DFT results

- hexagonal boron nitride, Al-for-B substitution complexed with B on the N site (Al_{B}–B_{N}), using measured cell parameters, net charge -2: r2SCAN (remark: such values missed their lab check) initial-state N 1s BE shift vs. the perfect crystal (avg. of 2 atoms, 2.4 Å from defect center) -2.69 eV, initial-state N 1s BE shift vs. the perfect crystal (avg. of 2 atoms, 2.6 Å from defect center) -1.86 eV, initial-state N 1s BE shift vs. pristine bulk (one atom, 2.8 Å from defect center) -1.56 eV, initial-state N 1s BE shift vs. the perfect crystal (avg. of 2 atoms, 3.0 Å from defect center) -2.03 eV, initial-state N 1s BE shift vs. the perfect crystal (avg. of 2 atoms, 3.2 Å from defect center) -2.34 eV